Calculated properties

DFT-PBEsol run on ZrSi2 (Cmcm), (001) surface, 3.7 Å film finished: surface formation energy = 1.8 J/m2
MACE-MPA-0 (machine-learned potential) run on 15R-SiC (R3m), P substituting for Si (site 4 of 5), 1 in 20 finished: ΔE_sub = 1.3 eV